Within HSE, Ca on Ge's site in diamond-cubic Ge (Fd-3m) (charge -2, Ca relaxed off the site, like an interstitial beside a vacancy) (remark: its small supercell probably lowers the symmetry; from a small supercell, whose images affect the defect strongly) is found to have a distance r(Ca–Ge) to the 3 nearest Ge atoms adjacent to Ca or to its site before relaxation of 2.84 angstrom, a spring constant for stretching between calcium and each of the 3 closest germanium atoms adjacent to it or to its initial position of 4.3 eV/Å², a Ca–Ge distance (4th nearest Ge among the neighbors of Ca and of its original site) of 2.90 angstrom, a longitudinal spring constant between calcium and its 4th nearest germanium atom among the neighbors of its relaxed and initial positions of 3.7 eV/Å², a calcium–germanium separation for the 5th to 7th nearest Ge atoms in the combined coordination environment of Ca and its original site of 3.25 angstrom and a Ca–Ge stretching force constant for the 5th to 7th nearest Ge among the neighbors of Ca and of its initial site of 1.0 eV/Å².